PBE gives face-centered cubic elemental magnesium (remark: doubtful: the k-mesh, or the interpolation on it, may be too coarse) a density of electronic states g(E) within roughly 0.4 eV on either side of the Fermi level of 0.437 states/eV per atom. LDA gives Ge_Si in VCoSi in #216 (1/8 substitution) (remark: doubtful: it includes the strain energy of another functional's geometry) a substitutional energy of 0.5 eV.